Computed values

At the DFT-r2SCAN level, Nb7V (I4/mmm) shows a density of states at the Fermi level of 1.25 per eV per atom.

According to DFT-r2SCAN, Ba2Pd2Pt (Immm) has a density of states at the Fermi level of 0.23 per eV per atom.

According to DFT-r2SCAN, Ti2TaPd8 (C2/m) has a density of states at the Fermi level of 0.46 per eV per atom.

According to DFT-r2SCAN, La4Rh2In5 (P2/m) has a density of states at the Fermi level of 0.59 per eV per atom.

According to DFT-r2SCAN, TaV4Mo5 (P4/mmm) has a density of states at the Fermi level of 0.66 per eV per atom.

At the DFT-r2SCAN level, Cu2Zn6Al (C2/m) shows a density of states at the Fermi level of 0.27 per eV per atom.

According to DFT-r2SCAN, UMnB4 (Pbam) has a density of states at the Fermi level of 0.32 per eV per atom.

According to DFT-r2SCAN, Sc2MgAg (Fm-3m) has a density of states at the Fermi level of 0.82 per eV per atom.